Calculated properties

When the 193Ir Mössbauer parameters of SrIrAl2 (space group #160) is calculated with DFT-r2SCAN, the quadrupole splitting (QS) at the Ir site is 3.75 mm/s, the electric field gradient (EFG) Vzz at iridium nuclei is 24.3 ×10²¹ V/m² and the asymmetry parameter η of the Ir EFG tensor is 0.00.

We ran r2SCAN with HSE06 band edges on a substitutional N impurity at the O site in Bi2P4O13 (space group #15) (Wyckoff site 4e at 0, 0.27, 0.25, growth conditions giving the lowest defect formation energy) and found that its formation energy for EF in the middle of the band gap is 1.33 eV.

We ran r2SCAN + SOC on HfS3 (space group #63) (remark: The undoped crystal's own electrons and holes change the coefficient by 10 μV/K or more up to 10¹⁸ per cm³ at 900 K, and the second set's often at heavier doping and lower temperature too. Those values hang on the gap, and on giving electrons and holes the same relaxation time. r2SCAN usually makes a gap too narrow. HSE06 gives these bands a gap of 1.79 eV) and found that its undoped a-axis Seebeck coefficient at 600 K is -451 uV/K and its Seebeck coefficient along b at zero doping and T = 600 K is 96 uV/K.

We ran DFT-r2SCAN on MgIn6Bi (space group C2/m) and found that its energy above the ground-state hull is 96 meV atom⁻¹.

We ran HSE06 + SOC on In0.375Al0.5Ga0.125P/InGaP (50% In), coherently strained to (001)-oriented In0.5Ga0.5P and found that its CBM of In0.5Ga0.5P relative to In0.375Al0.5Ga0.125P is -0.001 eV.

We ran DFT-r2SCAN on Na3U2NpN6 (space group #12) and found that its energy above the ground-state hull is 12 meV atom⁻¹.

We ran r2SCAN+rVV10 on C5N2S3Cl3 (space group #14) and found that its theoretical energy band gap is 0.66 eV.

We ran HSE06 + SOC on In0.25Al0.75N/GaN on GaN(10−10) and found that its CBM of GaN relative to In0.25Al0.75N is 0.012 eV and its theoretical energy gap of In0.25Al0.75N is 3.526 eV.

We ran DFT-r2SCAN on ErSi on ZnO(0001) and found that its γ_int is -4.20 J/m².

When Ba2SrZn (space group #123) is calculated with DFT-r2SCAN, the electric field gradient (EFG) Vzz at barium nuclei is 1.50 ×10²¹ V/m², the absolute value of the nuclear quadrupole coupling constant of barium is 8.54 MHz, the highest pure quadrupole resonance frequency of barium is 4.27 MHz, the electric field gradient (EFG) Vzz at strontium nuclei is -2.39 ×10²¹ V/m², the absolute value of the nuclear quadrupole coupling constant of strontium is 17.6 MHz and the highest pure quadrupole resonance frequency of strontium is 2.94 MHz.

When an O antisite on the F site in tetragonal YOF (space group #129) (growth conditions giving the lowest defect formation energy) is calculated with r2SCAN with HSE06 band edges, the energy of formation for net charge 0 with the electron chemical potential at the VBM is 1.07 eV and the energy of formation for net charge -1 with the electron chemical potential at the VBM is 2.47 eV.

When BaCrPdAs2 (space group #119) is calculated with r2SCAN + SOC, the MCA constant is 0.69 MJ/m³ and the magneto-crystalline anisotropy energy E_MCA is 0.49 meV per magnetic atom.

When Ti5PdPt2 (space group P-4m2) is calculated with DFT-r2SCAN, the electric field gradient (EFG) Vzz at platinum nuclei is 11.9 ×10²¹ V/m² and the asymmetry parameter η of the Pt EFG tensor is 0.70.

We ran DFT-r2SCAN on SrSeO4 (space group #63) (evaluated at temperature T = 300 K) and found that its κph is 4.2 W/m-K, its phonon thermal conductivity of the isotopically pure crystal is 4.3 W/m-K, its phonon thermal conductivity κph in grains of size 100 nm is 3.4 W/m-K, its thermal diffusivity α (lattice only) is 2.2 mm²/s and its heat-capacity-weighted mean anharmonic linewidth relative to frequency (%) is 2.2.

We ran G₀W₀@HSE06 on Cs2AgInCl6 double perovskite (structure from r2SCAN with the rVV10 vdW correction) and found that its theoretical energy band gap is 3.71 eV.

We ran r2SCAN+rVV10 on Cu (111) bonded to Sr-ended SrVO3 (001) (cubic perovskite structure) and found that its vertical distance across the interface is 3.04 Å.

We ran DFT-r2SCAN on the a-SiO2–TaZr interface (remark: a learned potential made the glass; the effective work function missed its lab check) and found that its W_sep (unrelaxed) is 2.447 J/m².

When K2NiSb2 (space group Cmcm) is calculated with r2SCAN+rVV10 shifted to the HSE06 gap, the linear absorption coefficient (direct transitions, 589 nm) is 28 per μm and the ideal PCE at 0.5 μm absorber thickness (direct transitions only) is 20.4 %.

When I4/mmm WSi2(001) on I-42d SiO2(110) is calculated with r2SCAN+rVV10 (remark: this method failed a lab check: work of separation), the work of interfacial separation is 0.93 J/m².

When the 193Ir Mössbauer parameters of RhIrGa2 (space group #123) is calculated with DFT-r2SCAN, the quadrupole splitting (QS) at the Ir site is -0.32 mm/s, the electric field gradient (EFG) Vzz at iridium nuclei is -2.08 ×10²¹ V/m² and the asymmetry parameter η of the Ir EFG tensor is 0.00.

When Sc5HfAu6 (space group #71) is calculated with DFT-r2SCAN, the electric field gradient (EFG) Vzz at hafnium nuclei is 2.69 ×10²¹ V/m², the absolute value of the nuclear quadrupole coupling constant of hafnium is 219 MHz and the highest pure quadrupole resonance frequency of hafnium is 44.2 MHz.

We ran DFT-r2SCAN on Pd3AuAs8 (space group #148) and found that its electric field gradient (EFG) Vzz at gold nuclei is -1.29 ×10²¹ V/m², its asymmetry parameter η of the Au EFG tensor is 0.00, its absolute value of the nuclear quadrupole coupling constant of gold is 17.1 MHz and its highest pure quadrupole resonance frequency of gold is 8.55 MHz.

We ran r2SCAN+rVV10 on Bi2Se3 on PtSe2 and found that its dipole-induced potential step at the interface is 0.041 eV.

We ran r2SCAN + SOC on MgIrAsO6 (space group #163) and found that its magneto-crystalline anisotropy energy E_MCA is -2.8 meV per magnetic atom.